Within DFT (r2SCAN), Zn_Ru substitutional defect in amorphous Ru₅₀Zr₅₀ (site-averaged) (remark: not checked against measurements; a learned potential made the glass; sites were chosen for an easy hop of the host's atom) is found to have a vacancy exchange barrier with a neighboring Ru vacancy of 1.04 eV.
Sb_Ru substitutional defect in amorphous Ru₈₀P₂₀ (site-averaged) was studied in DFT (r2SCAN) (remark: not checked against measurements; a learned potential made the glass; some hops end in hardly any well; sites were chosen for an easy hop of the host's atom), where its vacancy exchange barrier with a neighboring Ru vacancy equals 0.63 eV.